Calculated properties

[DFT (LDA)] Hf2ZrVTe8 [P-3m1]: net magnetization = 0.10 μB per atom
[DFT (PBE)] Nb2CrN3 [Immm]: net magnetization = 0.43 μB per atom
[DFT (r2SCAN)] Pd3Ni3Mn2N2 [P4mm]: net magnetization = 1.03 μB per atom
[HSEsol] manganese aluminum [Pm-3m]: net magnetization = 1.70 μB per atom